We ran transition-state theory on r2SCAN-D4//PBE0-D3(BJ) on the gas-phase reaction Ti(OMe)3(OEt) → TiH(OMe)3 + MeCHO (remark: not checked against measurements; the saddle lies below the separated products) and found that its log10 of the high-pressure-limit rate constant in s⁻¹ at 200 °C is -10.0, its log10 of the high-pressure-limit rate constant in s⁻¹ at 300 °C is -5.9 and its log10 of the high-pressure-limit rate constant in s⁻¹ at 400 °C is -2.9.